First-principles data

triclinic CdH$_{4}$I$_{6}$O$_{2}$Rb$_{2}$Zn [No. 1]
functional: MACE-MPA-0 (machine-learned potential)
aggregate shear-wave velocity V$_{S}$: 0.824 km/s
θ$_{D}$ from elastic constants: 85.47 K

HfZr3O8 [P1]
functional: SevenNet-0 (machine-learned potential)
aggregate shear-wave velocity V$_{S}$: 3.480 km/s
θ$_{D}$ from elastic constants: 503.8 K

Cs3KP2O6F2 [Pmn21]
functional: SevenNet-0 (machine-learned potential)
aggregate shear-wave velocity V$_{S}$: 1.627 km/s
θ$_{D}$ from elastic constants: 196.9 K

orthorhombic AlAs$_{2}$GaIn$_{2}$P$_{2}$ [No. 42]
functional: DFT (PBEsol)
aggregate shear-wave velocity V$_{S}$: 2.767 km/s
θ$_{D}$ from elastic constants: 318.4 K